Compound & Case & Functional & Remark & Result \\
\hline
unsupported 6-cation-layer HfO2 (100) slab cleaved from the monoclinic P21/c phase & adsorbate density 1 H2O/27 Å² on each face & one-shot HSE06 on r2SCAN+rVV10 orbitals and geometries & not checked against measurements; sensitive to the arrangement of H; the k-mesh can miss a band edge & mean IE of the two faces 7.71 eV; depth of the conduction band minimum below the vacuum level, averaged over both faces 1.81 eV; computed E_g (counting any surface states) 5.90 eV \\
a free-standing (-111) film of 5 cation layers cut from monoclinic (P21/c) ZrO2 & with 4 × (O replaced by NH) on each face per 44 Å² cell & r2SCAN+rVV10 & the same calculation in HSE06 missed its lab check; sensitive to the arrangement of H; the k-mesh can miss a band edge & ionisation energy from the bulk band edge (mean of both faces) 5.45 eV \\
Pca2_1 Hf0.5Zr0.5O2 (011) slab in vacuum (8 cation layers) & polar axis c, Hf and Zr in alternate planes, with 1 × (3 O replaced by 2 N) on each face per 37 Å² cell & one-shot HSE06 on r2SCAN+rVV10 orbitals and geometries & this method missed its lab check; the k-mesh can miss a band edge & ionisation energy I from bulk E_v at the surface with positive bound charge 7.17 eV; bulk-based ionization potential (IP) of the negative polar face 7.75 eV \\